SnInTi₆ (#187); HISS; calculated E_gap 0.00 eV
Sn₅SiAs₆ (#8); HSE06+D3(BJ); calculated E_gap 0.71 eV
AgCuB₂O₄ (#5); MACE-MPA-0+D3(BJ) (machine-learned potential); vt (polycrystal) 2.301 km s⁻¹; θD from the mean sound velocity 338.1 K
ScCaAgF₆ (#143); r²SCAN; elastic stiffness coefficient c33 165.9 GPa; elastic stiffness coefficient c44 49.67 GPa; polycrystalline Poisson's ratio ν (Hill average) 0.330; polycrystalline longitudinal sound velocity 5.781 km s⁻¹; vt (polycrystal) 2.910 km s⁻¹; θD from the mean sound velocity 428.2 K
Ir₂Sc₃YMg₄ (#38), ε_biax = -0.75% in the (010) plane; GGA-PBEsol; lowest zone-center optical phonon frequency (negative if imaginary) 83.25 cm^-1
Ru₂LaSiAs (#107), P = 6 GPa; PET-MAD-S 1.6 (machine-learned potential); atomic volume 17.2 Å³ per atom
scheelite-type hafnium orthosilicate; HSE06+BSE; electron–hole binding energy of the lowest direct excitonic state 1.014 eV; optical gap (lowest bright exciton) 5.832 eV; real part of the complex refractive index at 589 nm with excitonic effects 1.969
SnInRh₂ (#123); LAK (remark: doubtful); mean magnitude of the group velocity on the Fermi surface 5.221 10⁵ m/s